Computed values

Compound, Space group, System, Method, Remark, Result
AlGeP, P3m1, -, r2SCAN meta-GGA, -, "rms displacement at 298 K (Al, c) 0.084 Å; rms displacement at 298 K (Al, perpendicular to c) 0.086 Å; rms displacement at 298 K (Ge, c) 0.081 Å; rms displacement at 298 K (Ge, perpendicular to c) 0.083 Å; rms displacement at 298 K (P, c) 0.081 Å; rms displacement at 298 K (P, perpendicular to c) 0.080 Å"
rhombohedral lanthanum tungsten nitride, -, -, r2SCAN + spin-orbit coupling, "The undoped crystal's own electrons and holes change the coefficient by 10 μV/K or more up to 10¹⁸ per cm³ at 900 K, and the second set's often at heavier doping and lower temperature too. Those values hang on the gap, and on giving electrons and holes the same relaxation time. r2SCAN usually makes a gap too narrow. HSE06 gives these bands a gap of 1.91 eV", undoped conductivity over relaxation time (900 K) 0.0050 ×10¹⁸ per Ω m s
KNdSiS4, P21, at 600 K, r2SCAN+rVV10, -, lattice thermal conductivity 0.59 W/(m K); isotopically pure lattice thermal conductivity 0.60 W/(m K); lattice thermal conductivity in 100 nm grains 0.54 W/(m K); lattice thermal diffusivity 0.37 mm²/s; isochoric heat capacity 1.60 MJ/(m³ K); heat capacity weighted anharmonic linewidth percent of frequency 6.7
Bi2TeS2, R3m, -, r2SCAN+rVV10 and r2SCAN, -, elastic constant (C11) 88.8 GPa; elastic constant (C12) 24.7 GPa; elastic constant (C13) 19.4 GPa; elastic constant (C33) 35.9 GPa; elastic constant (C44) 16.7 GPa; elastic constant (C14) -8.5 GPa
Ba4In6O13, Iba2, at 300 K, r2SCAN meta-GGA, -, lattice thermal conductivity 1.6 W/(m K); isotopically pure lattice thermal conductivity 1.6 W/(m K); lattice thermal conductivity in 100 nm grains 1.3 W/(m K); lattice thermal diffusivity 0.72 mm²/s; isochoric heat capacity 2.22 MJ/(m³ K); heat capacity weighted anharmonic linewidth percent of frequency 4.2
Sr2Zn2O2SeS, P3m1, holes, HSE06 + spin-orbit coupling, -, "highest power factor over relaxation time (with a coefficient of at least 100 microvolt per K, 600 K) 7.5 ×10¹⁰ W/(m K² s)"
Sr3MgPdO6, R-3c, -, r2SCAN meta-GGA, -, static permittivity 12.1
CuAu-ordered InAlAs2, -, -, r2SCAN+rVV10 and r2SCAN, -, strongest infrared line 340 cm-1; strongest infrared line's intensity 573 km/mol; total infrared intensity 1106 km/mol; highest polar longitudinal frequency 371 cm-1
palladium selenite, P21/m, at 600 K, r2SCAN+rVV10, -, median speed (heat carriers along the worst direction) 1.2 km/s; median lifetime (heat carriers along the worst direction) 8.5 ps
potassium orthonitrate, Pnma, holes, r2SCAN + spin-orbit coupling, "The holes are so heavy that they may hop rather than move in bands, which the calculation assumes", Seebeck coefficient at 900 K (doping 1e+18 per cm³) 898 μV/K; Seebeck coefficient at 900 K (doping 1e+19 per cm³) 700 μV/K; Seebeck coefficient at 900 K (doping 1e+20 per cm³) 501 μV/K; Seebeck coefficient at 900 K (doping 1e+21 per cm³) 302 μV/K
ZrRuI6, P31m, -, r2SCAN+rVV10, -, rms displacement along one axis at 0 K (Zr) 0.042 Å; rms displacement along one axis at 0 K (Ru) 0.039 Å; rms displacement along one axis at 0 K (I) 0.046 Å
MnPtS4, C2/m, at 300 K, r2SCAN+rVV10, -, lattice thermal conductivity (a) 11 W/(m K); lattice thermal conductivity (b) 74 W/(m K); lattice thermal conductivity (c) 39 W/(m K)